First-principles data

CsIn2PuBr6 (P1, No. 1)
functional: DFT-HSE06
calculated smallest direct band-gap energy E_g,dir: 2.75 eV

SrSc(BO3)2 (R-3, No. 148)
functional: DFT-r2SCAN
average net Bader charge per Sr atom: 1.70 e
average net Bader charge per Sc atom: 2.18 e
average net Bader charge per B atom: 2.42 e
average net Bader charge per O atom: -1.45 e

CrSn2O5 (P-1, No. 2)
functional: r2SCAN+U
3d orbital population per Cr atom (occupied states): 4.3
band center ε_3d − E_F of occupied Cr states: -2.46 eV
5s orbital population per Sn atom (occupied states): 0.7
band center ε_5s − E_F of occupied Sn states: -9.35 eV
5p orbital population per Sn atom (occupied states): 0.9
band center ε_5p − E_F of occupied Sn states: -6.95 eV

CuIn4AlSe8 (P-42m, No. 111)
functional: r2SCAN+rVV10
ab-plane effective electron mass: 0.14 mₑ
conduction-band effective mass along c: 0.20 mₑ

ZrNbMo2 (P4/mmm)
functional: DFT-r2SCAN
interband ε_2 at 3 eV: 20
interband ε_2 at 5 eV: 17

Ru2PdGa3 (P4/mmm, No. 123)
functional: DFT-r2SCAN
Ru–Ga nearest-neighbor distance: 2.55 Å
Pd–Ga nearest-neighbor distance: 2.69 Å

C18H12Br2F4N2 (P-1, No. 2)
functional: r2SCAN+rVV10
C–H nearest-neighbor distance: 1.08 Å
C–F nearest-neighbor distance: 1.33 Å
C–N nearest-neighbor distance: 1.33 Å
nearest-neighbour spacing d(C–C): 1.38 Å
C–Br nearest-neighbor distance: 1.87 Å

magnesium gallium selenide (R-3m, No. 166)
functional: r2SCAN+rVV10
4s orbital population per Ga atom (occupied states): 1.0
VBM-referenced center of mass of the occupied Ga 4s partial DOS: -7.56 eV
4p orbital population per Ga atom (occupied states): 1.7
4p orbital population per Se atom (occupied states): 4.7
VBM-referenced center of mass of the occupied Se 4p partial DOS: -2.69 eV

Ir3Zn8 (C2/m)
functional: DFT-r2SCAN
stiffness matrix element C46: -12.8 GPa

NH4NaS (R-3m, No. 166)
functional: r2SCAN+rVV10
N–H nearest-neighbor distance: 1.04 Å
H–S nearest-neighbor distance: 2.12 Å
Na–S nearest-neighbor distance: 2.77 Å

CaIrPtSi2 (I-4m2)
functional: DFT-r2SCAN
Ir–Si nearest-neighbor distance: 2.42 Å
Pt–Si nearest-neighbor distance: 2.42 Å
Ca–Si nearest-neighbor distance: 3.12 Å

MgPd2As (Pnma)
functional: DFT-r2SCAN
mean atomic volume: 16.6 Å^3/atom

PbNb3S6 (P63/mcm)
functional: DFT-r2SCAN
formation energy per atom: -1.23 eV per atom

HfCo2Au (P4/mmm, No. 123)
functional: DFT-r2SCAN
net magnetic moment μ: 0.23 μB per atom

CuNiSe2 (P-1)
functional: DFT-r2SCAN
mean atomic volume: 18.0 Å^3/atom

gadolinium monosilicide (Pnma, No. 62)
functional: DFT-r2SCAN
interband ε_2 at 3 eV: 13
interband ε_2 at 5 eV: 9.4